Simulation summary

crystal; space group; functional; elastic shear modulus [GPa]; E-modulus [GPa]; lateral contraction ratio ν; theoretical density [g/cm3]; bulk modulus B [GPa]; elastic anisotropy index Aᵁ; experiment
Ca₂RhCu₂; Immm; r2SCAN; 27.8; 73.7; 0.32; 5.29; 67.8; 1.6; -
LaNi2B2; C2/c; r2SCAN; 52.5; 141; 0.35; 7.03; 152; 1.1; -
Cu₃CoF₈; P1; r2SCAN+U; 16.4; 44.1; 0.34; 4.26; 25.0; 7.2; -
YTi₂Rh₄Al; R-3m; r2SCAN; 25.9; 72.9; 0.41; 8.07; 121; 6.7; -
ordered Mg₀.₅Zn₀.₅S; I-42d; r2SCAN; 26.7; 70.7; 0.33; 3.03; 68.3; 1.1; -
Hf2IrPd; C2/m; r2SCAN; 40.6; 113; 0.39; 14.9; 155; 3.0; -
Li₂Nd₂Si₃; Cmcm; r2SCAN; 54.6; 130; 0.19; 4.60; 70.3; 0.22; -
KZn(CO₃)F; P-6c2; r2SCAN; 22.9; 61.3; 0.34; 3.36; 62.1; 0.46; -
Ca₄Zn₃Ga; R-3m; r2SCAN; 25.4; 62.4; 0.23; 3.63; 38.1; 1.1; -
C₇H₁₁NO₄S; P-1; r2SCAN+rVV10; 7.1; 18.4; 0.30; 1.61; 14.2; 2.9; -
Y₅InSe₄; I4/m; r2SCAN+rVV10; 44.4; 111; 0.25; 5.83; 74.9; 1.4; -
TiOF₂; C222₁; r2SCAN+rVV10; 39.1; 96.6; 0.24; 3.50; 48.8; 2.2; TiOF2 (cubic, Pm-3m): density 3.09 g/cm³ (X-ray diffraction)
Sc₂ZrAgO; P4/mmm; r2SCAN; 78.7; 195; 0.24; 5.94; 123; 0.07; -
Ir3In4; R-3m; r2SCAN; 57.6; 154; 0.34; 13.2; 159; 0.13; -
C₆H₈Li₂O₄; P-1; r2SCAN+rVV10; 9.2; 23.2; 0.26; 1.51; 15.2; 1.3; -
BaSrInSbO6; F-43m; r2SCAN; 87.6; 221; 0.26; 6.67; 153; 0.03; -
ZrCu; P2₁/m; r2SCAN; 37.6; 103; 0.36; 7.37; 124; 2.7; ZrCu (amorphous): shear modulus 28.7 GPa (ultrasonic velocity), Young's modulus 85 GPa (metallic glass), Poisson's ratio 0.36 (metallic glass), density 7.3 g/cm³ (metallic glass), bulk modulus 121.5 GPa (ultrasonic velocity)
Y₃Ir₂Ga; P4/mmm; r2SCAN; 29.7; 81.5; 0.37; 9.55; 104; 4.9; -
BaMgMnS₃; Cmcm; r2SCAN; 27.0; 68.6; 0.27; 3.82; 50.1; 0.59; -
BaPdAsO₆; P312; r2SCAN; 36.4; 98.1; 0.35; 5.32; 102; 2.1; -
C₁₃H₁₃CuN₃O₃; P2₁; r2SCAN+rVV10; 5.9; 15.5; 0.30; 1.65; 12.2; 1.5; -
Bi₂MgTe₄; R-3m; r2SCAN+rVV10; 18.8; 47.1; 0.25; 6.94; 30.2; 0.89; -
Co₃PdSb₈; P2/m; r2SCAN; 51.9; 133; 0.28; 8.27; 99.9; 3.5; -
Zn₂PtO₄; P4₃22; r2SCAN; 59.3; 160; 0.35; 8.31; 179; 0.12; -